{"compound": "KScSe2", "system": "(11-20) surface slab, approximately 14 Å thick, indexed in the unit cell of the ordered structure", "method": "HSE12", "theoretical electronic band gap [eV]": 2.73}
{"compound": "Mg4Hf4Cu3AgZn4", "space_group": "P-43m", "method": "optB86b-vdW", "theoretical electronic band gap [eV]": 0.00}
{"compound": "SbTeCl", "space_group": "P3m1", "system": "sheet, 3 layers", "method": "HISS+SOC", "theoretical electronic band gap [eV]": 0.00}
{"compound": "Mg3Au2Ag2", "space_group": "R-3m", "system": "(0001) facet, 20.1 Å thick", "method": "HSE06", "theoretical electronic band gap [eV]": 0.00}
{"compound": "Ba2In3Bi2", "system": "(100) surface slab, about 12 Å thick, orientation given in the ordered crystal's axes, with arsenic in place of the outermost bismuth", "method": "PBEsol", "theoretical electronic band gap [eV]": 0.00}
{"compound": "CaTlSbCl6", "space_group": "P312", "system": "(11-20) surface, 10.5 Å film", "method": "HSE06", "theoretical electronic band gap [eV]": 3.98}
{"compound": "Mn2TiS4", "space_group": "Cm", "system": "(010) facet, 6.4 Å thick", "method": "PBEsol", "theoretical electronic band gap [eV]": 0.00}
{"compound": "CoPd4Ni4", "space_group": "I4/mmm", "method": "HSE06", "theoretical electronic band gap [eV]": 0.00}
{"compound": "Sm2Mo2C3", "space_group": "C2/m", "system": "(110) facet, 9.8 Å thick", "method": "PBEsol", "theoretical electronic band gap [eV]": 0.00}
{"compound": "N2S3Cl2", "space_group": "P21", "method": "HSE06+D3", "theoretical electronic band gap [eV]": 2.76}
{"compound": "SnZnO2", "space_group": "Pm", "system": "(010) facet, 15.3 Å thick", "method": "HSE03", "theoretical electronic band gap [eV]": 1.63}
{"compound": "Pt2Au", "space_group": "I4/mmm", "system": "(100) facet, 4.2 Å thick", "method": "HSE06", "theoretical electronic band gap [eV]": 0.00}
{"compound": "ScZrBi", "system": "(001) film, about 8 Å thick (on the ordered crystal's own axes), with Hf for the outermost Sc", "method": "HSE06", "theoretical electronic band gap [eV]": 0.00}
{"compound": "IrBr3", "space_group": "C2/m", "method": "RS-DDH+SOC", "theoretical electronic band gap [eV]": 2.96}
{"compound": "NiCuAl", "space_group": "Cmcm", "system": "(010) facet, 5.9 Å thick", "method": "HSEsol", "theoretical electronic band gap [eV]": 0.00}
{"compound": "Zr2NiZn3", "system": "(10-10) surface slab, approximately 9 Å thick, indexed in the unit cell of the ordered structure", "method": "HSE06", "theoretical electronic band gap [eV]": 0.00}